Computed values

crystal, case, functional, remark, result
reaction Ru(acac)3* → Ru(CH3C(O)CHC(CH2)O)(acac)2* + H* on Ru(0001) precovered with 1.3 acac per nm², "1.59 nm² cell, acac: acetylacetonate", harmonic transition-state theory on RPBE//rev-vdW-DF2, "may be too fast, as any rise to the separated fragments isn't counted; the reactant is unbound in this method, so this means little", log₁₀ of the forward rate constant k_f (s⁻¹) at 200 °C 12.2; log₁₀ of the forward rate constant k_f (s⁻¹) at 300 °C 12.3; log₁₀ of the forward rate constant k_f (s⁻¹) at 400 °C 12.4
decomposition step of surface-bound cyclic C(CH₂CH₃)(O)CCHCHCHCH to cyclic C(CH₂CH₃)(O)CCCHCHCH plus adsorbed H on Mo(321), -, harmonic transition-state theory on RPBE//rev-vdW-DF2, -, "log₁₀ of the forward rate constant k_f (s⁻¹) at 200 °C 6.9; log₁₀ of the forward rate constant k_f (s⁻¹) at 300 °C 8.1; log₁₀ of the forward rate constant k_f (s⁻¹) at 400 °C 8.9; log10 of the reverse rate coefficient in s⁻¹ per surface site at 300 °C, for unit coverages of the reacting species -0.4"